Calculated properties

formula & case & theory & remark & oxygen-17 quadrupolar coupling C_Q [MHz] \\
\hline
amorphous InGaZnO4 of low density (4.75 g/cm³) & O atom (bonded to 2 In and 1 Ga; 3.57 Å from the defect) at an O vacancy holding two H (charge 0; as two H on metals; the missing O was bonded to 1 In, 1 Ga and 1 Zn; nearest metals Ga at 2.0 Å, Zn at 2.2 Å, In at 2.2 Å, Ga at 3.0 Å and Zn at 3.7 Å) & HSE06 on r²SCAN geometries & such values missed their lab check; a learned potential made the glass & 5.84 \\